First-principles data

1. Sn2Si4C5Ge in P3m1: MACE-MPA-0 (machine-learned potential) C44 66.21 GPa, VRH Poisson's ratio 0.280, Vickers hardness (empirical model) 10.93 GPa
2. In5As2Sb3 in I-4m2: DFT (PBE) C44 26.97 GPa, VRH Poisson's ratio 0.281, Vickers hardness (empirical model) 3.151 GPa, aggregate compressional wave velocity VP 3.572 km s⁻¹, S-wave velocity of the polycrystalline material 1.971 km s⁻¹, elastic Debye temperature θD 202.5 K
3. In4Ga4Sb3AsBi4 in R3m: PET-OMAD-S (machine-learned potential) C44 16.24 GPa, highest Γ-point phonon frequency of the simulation cell 200.7 cm-1, E_mix (ref. InGaSbBi and InGaAsBi, both R3m) 12.54 meV atom⁻¹
4. LiNbO3-type LiTaO3: DFT (r2SCAN) C44 95.65 GPa, VRH Poisson's ratio 0.218, aggregate compressional wave velocity VP 5.882 km s⁻¹, S-wave velocity of the polycrystalline material 3.532 km s⁻¹, elastic Debye temperature θD 531.0 K [measured: C44 = 94.9 GPa (single crystal), Poisson's ratio = 0.207 (trigonal, 298 K, Hill average of single-crystal elastic constants), longitudinal speed of sound = 6.19 km/s, transverse speed of sound = 3.6 km/s, Debye temperature = 452 K (diffraction, tantalum-rich crystal, X-ray Debye-Waller factor)]